Computed values

Pb2Sb2O4ICl (Amm2) / PBE0 / bulk modulus 35 GPa
Cd2Sc3Ag (P4/mmm) / MACE-MPA-0 (machine-learned potential) / elastic constant C44 52.92 GPa / Poisson's ratio (Hill average) 0.290 / longitudinal speed of sound in a polycrystal 4.286 km/s / transverse speed of sound in a polycrystal 2.330 km/s / elastic Debye temperature 277.7 K
MgInAl (I4mm), neutral Mg-on-Al antisite defect, 27-atom simulation cell, with respect to the elemental phases / DFT-LDA (remark: doubtful: it includes the strain energy of another functional's geometry) / formation energy -0.32 eV
A15 Mo3Si (Pm-3n), Gd-on-Mo substitution, substituted fraction x = 1/24 / GGA-PBEsol (remark: doubtful) / substitution energy 1.64 eV